{"compound": "HfFe₃Al₂", "space_group": "Cmmm", "method": "DFT (r2SCAN)", "remark": "doubtful: the cell isn't fully relaxed", "cell volume per atom [Å³/atom]": 14}